Simulation summary

compound	functional	Mo–N distance in the transition state, breaking bond [Å]	ν_imag of the transition state (magnitude, slab frozen) [cm-1]	net charge on the adsorbate at the saddle point (Bader partitioning) [e]	ZPVE correction to the forward barrier height [eV]
formation of Mo(NH₂)* and (CH₃)₃CNH* from Mo((CH₃)₃CNH)(NH₂)* on the Mo/N-terminated (001) facet of β-phase Mo₂N	rev-vdW-DF2	3.26	47	-0.64	-0.03